Simulation summary

Q: What does r2SCAN give for LiFe2Ir4Ga in Pmm2?
A: The E_form is -0.22 eV/atom.

Q: What does r2SCAN give for YZrRe3Os in R3m?
A: The E_form is -0.29 eV/atom.

Q: What does r2SCAN give for ErMgAg in P-62m?
A: The E_form is -0.28 eV/atom.

Task: estimate the r2SCAN result for rock-salt rubidium fluoride.
Answer: E_form -2.87 eV/atom
When RbF (Fm-3m) is measured, the formation enthalpy is -549.3 kJ/mol (298 K).

Q: What does r2SCAN give for CsB2C12 in P6/m?
A: The E_form is -0.03 eV/atom.

Q: What does r2SCAN give for KZr2O2N in R-3m?
A: The E_form is -2.41 eV/atom.

Q: What does r2SCAN give for ScHf4N5 in R-3m?
A: The E_form is -1.97 eV/atom.

Task: estimate the r²SCAN+rVV10 result for SrCa(SO4)2 in Amm2.
Answer: E_form -2.44 eV/atom

Task: estimate the r2SCAN result for TiAg6Al2 in I4/mmm.
Answer: E_form -0.12 eV/atom

Q: What does HSE06+D3 give for Na3LiBe4Sb4 in P-3m1?
A: The E_form is -0.26 eV/atom.

Q: What does r²SCAN+rVV10 give for Mg2HgTe3 in Cc?
A: The E_form is -0.73 eV/atom.

Q: What does r2SCAN give for La3BSb in Pm-3m?
A: The E_form is -0.57 eV/atom.